Calculated properties

Calculations on the initial uptake of RuO4 with no inhibitor on Si(100)-(2×1), with one NH2 and one H on each dimer, and every NH2 on the same side of the row versus amorphous SiO2 with 4.1 OH per nm² (precursor at 10 Pa) with transition-state theory on optB88-vdW//r2SCAN+rVV10 (no better than guessing on published processes) (remark: r2SCAN+rVV10 missed its lab check on sticking probabilities; first steps on ideal surfaces, not a film's selectivity; one patch of a glass that a learned potential made; the limits are for a further step that takes 1 s or no time; the slab has a lower form; this approach missed its lab check on selectivity) yield a lower limit of log10 of the uptake rate on nitrided Si over that on SiO2 at 150 °C of 10.1, a lower limit of log10 of the uptake rate on nitrided Si over that on SiO2 at 250 °C of 9.0, a lower limit of log10 of the uptake rate on nitrided Si over that on SiO2 at 350 °C of 8.2, an upper bound of log10(rN-Si/r_SiO2) at 150 °C of 22.2, an upper bound of log10(rN-Si/r_SiO2) at 250 °C of 21.1 and an upper bound of log10(rN-Si/r_SiO2) at 350 °C of 20.3.